CsGaSe3 in P2_1/c, excess electron self-trapped as a small polaron by r2SCAN+rVV10 -> trapping energy 0.93 eV, level depth from the CBM (E_CBM − E) 1.94 eV, lattice deformation energy 1.01 eV, activation energy for hopping 0.47 eV